Simulation summary

1. CuSn2GaO4(100) [C2/m, no. 12], 5.6 Å film: r2SCAN+D3(BJ)-ATM calculated bandgap energy 2.06 eV
2. cubic K2IrBr6(111), 5.9 Å film: HSE calculated bandgap energy 0.00 eV